Calculated properties

Within HSE, PtI<sub>3</sub> in C2/c, No. 15 is found to have a calculated bandgap energy of 0.98 eV.
Within TM, Ca<sub>5</sub>Ir<sub>3</sub>O<sub>12</sub> in P-62m, No. 189 is found to have a density of states N(E) averaged over approximately E<sub>F</sub> ± 0.4 eV of 0.534 states/eV per atom.
Within HSE, the (110) facet of Ra<sub>2</sub>CaWO<sub>6</sub> in Fm-3m, No. 225 (slab thickness = 9.0 Å) is found to have a calculated E<sub>g</sub> (direct) of 3.548 eV.
A B<sub>i</sub><sup>0</sup> center in stillwellite-type BaBAsO<sub>5</sub> (pure-element reservoirs, 24-atom supercell) was studied in HSE, where its formation energy equals 0.30 eV.
Within r2SCAN+rVV10, an Ag<sub>Si</sub> center in B20 CoSi in P2<sub>1</sub>3, No. 198 (Ag doping level: 6.25%) (remark: doubtful: the moment doesn't fit the electron count, so bands are partly filled on this k-mesh) is found to have a calculated energy gap between occupied and unoccupied states of 0.000 eV.
Within r²SCAN, Sr<sub>3</sub>Ga<sub>3</sub>Si<sub>2</sub>SbO<sub>14</sub> in P321, No. 150 is found to have a formation energy from the elements of -2.71 eV atom⁻¹.
VMoCu10 in C2/m was studied in MACE-MPA-0 (machine-learned potential), where its Debye temperature from elastic constants equals 331.1 K.
Within r2SCAN+rVV10, the (100) facet of BaCoSi<sub>2</sub> in Pmmn, No. 59 (slab thickness = 3.9 Å) is found to have a work function Φ of 2.41 eV.
Within r²SCAN, the (100) surface of GdNiO3 in Pnma (10.9 Å film) is found to have a surface formation energy of 1.45 J/m2.
Within SG4, the (110) facet of Ti<sub>3</sub>GaO in Cmcm, No. 63 (slab thickness = 8.9 Å) is found to have a work function Φ of 3.47 eV.
Within LDA, a vanadium atom occupying a Cr lattice site (4-fold site) in MgCr<sub>5</sub>Se<sub>8</sub> in I-4m2, No. 119 (1 of 10 replaced) (remark: doubtful: it includes the strain energy of another functional's geometry) is found to have a substitution energy of -0.46 eV.
A V<sub>Co</sub><sup>0</sup> center in CoTeS<sub>2</sub> in R-3m, No. 166 (28-atom simulation cell) was studied in MS-PBEl, where its density of states N(E) averaged over approximately E<sub>F</sub> ± 0.4 eV equals 0.332 states/eV per atom.
Within r²SCAN, a Co<sub>Ga</sub> center (site 2 of 2) in beta-Ga<sub>2</sub>Se<sub>3</sub> (1 of 12 replaced) is found to have an a-axis lattice constant of 6.728 angstrom, a b lattice parameter of 11.76 angstrom, a c-axis lattice parameter of 6.633 angstrom, an average of the 4 shortest interatomic distances from the doping site of 2.386 angstrom and an atomic volume change ΔΩ/Ω<sub>0</sub> of -1.030 %.
Ca3Sc2HfAs6 in C2/m was studied in MACE-MPA-0 (machine-learned potential), where its atomic volume equals 23.3 Å3/atom.
Within r²SCAN, the (110) facet of Pd<sub>2</sub>Au<sub>2</sub>Ag<sub>3</sub> in C2/m, No. 12 (slab thickness = 3.7 Å) is found to have a ⟨d<sub>NN</sub>⟩ of 2.729 angstrom, a geometric slab thickness excluding atomic radii of 2.879 angstrom and a minimum interatomic distance of 2.693 angstrom.
Si<sub>13</sub>C in Imm2, No. 44 was studied in GGA-PBEsol, where its calculated energy gap between occupied and unoccupied states equals 0.000 eV.
Within r2SCAN+D3(BJ), a V<sub>Ti</sub><sup>0</sup> center (next to 12 Ti) in Ti<sub>4</sub>Zn in I4/mmm, No. 139 (25-atom simulation cell) is found to have a density of states N(E) averaged over approximately E<sub>F</sub> ± 0.4 eV of 1.118 states/eV per atom.
Within PET-OMat-S (machine-learned potential), Co7Ag3 in Amm2 is found to have an atomic volume of 13.2 Å3/atom.
Mo substituting for Fe in Mn3Fe2Ge3 in P63/mcm (1 in 8) was studied in r2SCAN+rVV10, where its substitution energy equals 0.06 eV.
In substituting for Sb in Hf4SbAs2P in P-6m2 (1 in 4) was studied in r²SCAN, where its a-axis lattice constant equals 3.799 angstrom, its c-axis lattice parameter equals 12.99 angstrom, its average of the 6 shortest interatomic distances from the doping site equals 2.926 angstrom and its atomic volume change ΔΩ/Ω<sub>0</sub> equals 0.125 %.
Within r2SCAN+D3(BJ), a 2D slab of Ta<sub>5</sub>S<sub>8</sub> in C2/m, No. 12 (1-layer slab) is found to have a ⟨d<sub>NN</sub>⟩ of 2.452 angstrom, a geometric thickness (center to center of the outermost atoms) of 9.548 angstrom, an a-axis lattice constant of 3.253 angstrom and a b lattice parameter of 5.752 angstrom.
A Cr<sub>Fe</sub> center in perovskite SrFeO<sub>3</sub> (1 of 7 replaced) was studied in r²SCAN, where its a-axis lattice constant equals 3.832 angstrom, its average of the 6 shortest interatomic distances from the doping site equals 1.890 angstrom and its atomic volume change ΔΩ/Ω<sub>0</sub> equals 0.369 %.
Within r²SCAN, a W<sub>V</sub> center in NbVS<sub>5</sub> in P2<sub>1</sub>/m, No. 11 (1 of 4 replaced) (remark: doubtful: it includes the strain energy of another functional's geometry) is found to have a substitution energy of 0.41 eV.
The (110) facet of YAg<sub>2</sub>Al in Fm-3m, No. 225 (slab thickness = 11.9 Å) was studied in r²SCAN, where its ⟨d<sub>NN</sub>⟩ equals 2.863 angstrom, its geometric slab thickness excluding atomic radii equals 9.981 angstrom and its minimum interatomic distance equals 2.776 angstrom.
Within r2SCAN+D3(BJ)-ATM+SOC, the (110) facet of LiGaSi in F-43m, No. 216 (slab thickness = 10.3 Å) (remark: doubtful: it includes the strain energy of another functional's geometry) is found to have a surface formation energy of 1.27 J/m2.
Within HSE, the (100) facet of SrZnO<sub>2</sub> in Pnma, No. 62 (slab thickness = 5.8 Å) is found to have a valence band maximum below the vacuum level of 6.02 eV.
Within GGA-PBEsol, ordered Sc<sub>0.5</sub>In<sub>0.375</sub>Al<sub>0.125</sub>N in R3m, No. 160 is found to have an incompressibility of 204 GPa.
RhPt3 in Fmmm was studied in SCAN+rVV10, where its density of states N(E) averaged over approximately E<sub>F</sub> ± 0.4 eV equals 1.436 states/eV per atom.
Within r²SCAN, an As<sub>N</sub> center (site 5 of 8) in ordered In<sub>0.125</sub>Al<sub>0.875</sub>N in Pm, No. 6 (1 of 16 replaced) (remark: doubtful) is found to have a substitution energy of 5.58 eV.
A 2D slab of ordered Hf<sub>0.5</sub>Zr<sub>0.25</sub>Ti<sub>0.25</sub>Te<sub>2</sub> in C2/m, No. 12 (1-layer slab) was studied in r2SCAN+rVV10, where its density of states N(E) averaged over approximately E<sub>F</sub> ± 0.2 eV equals 0.275 states/eV per atom.
Within HSE, a Hg<sub>Ga</sub> center in D03 Fe<sub>3</sub>Ga in Fm-3m, No. 225 (Hg doping level: 25%) is found to have a total magnetic moment per cell of 35.17 μB and a maximum site-projected spin moment of 3.220 μB.
Within r²SCAN, a Sc<sub>Ga</sub><sup>0</sup> center in Sc<sub>5</sub>Ga<sub>2</sub>Sn in Fmmm, No. 69 (32-atom simulation cell) is found to have a density of states N(E) averaged over approximately E<sub>F</sub> ± 0.4 eV of 1.011 states/eV per atom.